HCOOH adsorbed on Ru(0001) / rev-vdW-DF2 / d_min(O–Ru), adsorbate O to surface Ru 2.17 Å / maximum O-C bond length within the adsorbate 1.31 Å / internal C-H bond length of the adsorbate 1.10 Å / internal O-H bond length of the adsorbate 1.02 Å